DFT results

phosphorus pentasulfide (P$_{4}$S$_{10}$) (P-1, triclinic) by r²SCAN+rVV10 -> P 3p electron count per atom (filled states) 2.8, S 3p electron count per atom (filled states) 4.4, centre of gravity of the occupied S 3p states with respect to the top of the valence band -2.60 eV
Li4Sc3US8 (R-3m) by r2SCAN -> Sc 3d electron count per atom (filled states) 1.6, U 6d electron count per atom (filled states) 2.4, U 5f electron count per atom (filled states) 3.0, centroid of the occupied U 5f PDOS (E$_{F}$ = 0) -0.98 eV, S 3p electron count per atom (filled states) 4.9, centroid of the occupied S 3p PDOS (E$_{F}$ = 0) -4.09 eV
Co$_{4}$Ir (Imma, orthorhombic) by r2SCAN -> Co 3d electron count per atom (filled states) 7.7, centroid of the occupied Co 3d PDOS (E$_{F}$ = 0) -2.85 eV, Ir 5d electron count per atom (filled states) 8.1, centroid of the occupied Ir 5d PDOS (E$_{F}$ = 0) -3.32 eV
Rb2Se2 (P-62m) by r²SCAN+rVV10 -> Rb 4p electron count per atom (filled states) 6.0, centre of gravity of the occupied Rb 4p states with respect to the top of the valence band -10.85 eV, Se 4p electron count per atom (filled states) 4.8, centre of gravity of the occupied Se 4p states with respect to the top of the valence band -1.65 eV
KIn$_{2}$GaBr$_{4}$ (P2/m, monoclinic) by r²SCAN+rVV10 -> K 3p electron count per atom (filled states) 6.0, centre of gravity of the occupied K 3p states with respect to the top of the valence band -13.43 eV, In 5s electron count per atom (filled states) 1.9, centre of gravity of the occupied In 5s states with respect to the top of the valence band -2.92 eV, In 5p electron count per atom (filled states) 0.8, Ga 4s electron count per atom (filled states) 1.9
Ba$_{3}$Bi$_{2}$ (P-3m1, trigonal) by r²SCAN+rVV10 -> Ba 5p electron count per atom (filled states) 6.0, centre of gravity of the occupied Ba 5p states with respect to the top of the valence band -14.07 eV, Bi 6s electron count per atom (filled states) 1.8, centre of gravity of the occupied Bi 6s states with respect to the top of the valence band -9.78 eV, Bi 6p electron count per atom (filled states) 4.9, centre of gravity of the occupied Bi 6p states with respect to the top of the valence band -1.30 eV
CsGeTaS5 (P-1) by r²SCAN+rVV10 -> Cs 5p electron count per atom (filled states) 6.0, centre of gravity of the occupied Cs 5p states with respect to the top of the valence band -7.18 eV, Ge 4s electron count per atom (filled states) 1.2, centre of gravity of the occupied Ge 4s states with respect to the top of the valence band -9.58 eV, Ge 4p electron count per atom (filled states) 2.2, Ta 5d electron count per atom (filled states) 3.5
La$_{3}$AgSi$_{2}$ (Pnma, orthorhombic) by r2SCAN -> Si 3p electron count per atom (filled states) 3.1, centroid of the occupied Si 3p PDOS (E$_{F}$ = 0) -1.69 eV
AgCuMnCl$_{6}$ (C2/c, monoclinic) by r²SCAN+U -> Cl 3p electron count per atom (filled states) 5.5, centroid of the occupied Cl 3p PDOS (E$_{F}$ = 0) -2.86 eV
Sr$_{2}$ZnGa$_{4}$Al$_{3}$ (P-4m2, tetragonal) by r2SCAN -> Zn 3d electron count per atom (filled states) 10, centroid of the occupied Zn 3d PDOS (E$_{F}$ = 0) -7.53 eV, Ga 4s electron count per atom (filled states) 1.2, centroid of the occupied Ga 4s PDOS (E$_{F}$ = 0) -6.60 eV, Ga 4p electron count per atom (filled states) 2.6, centroid of the occupied Ga 4p PDOS (E$_{F}$ = 0) -2.86 eV
Ta$_{2}$CAs (R3m, rhombohedral) by r2SCAN -> Ta 5d electron count per atom (filled states) 4.0, centroid of the occupied Ta 5d PDOS (E$_{F}$ = 0) -4.30 eV, C 2p electron count per atom (filled states) 3.3, centroid of the occupied C 2p PDOS (E$_{F}$ = 0) -5.52 eV, As 4s electron count per atom (filled states) 1.5, centroid of the occupied As 4s PDOS (E$_{F}$ = 0) -12.53 eV
Ag8Ge (I4/mmm) by r2SCAN -> Ag 4d electron count per atom (filled states) 9.9, centroid of the occupied Ag 4d PDOS (E$_{F}$ = 0) -4.83 eV, Ge 4s electron count per atom (filled states) 1.8, centroid of the occupied Ge 4s PDOS (E$_{F}$ = 0) -8.26 eV, Ge 4p electron count per atom (filled states) 3.2, centroid of the occupied Ge 4p PDOS (E$_{F}$ = 0) -3.30 eV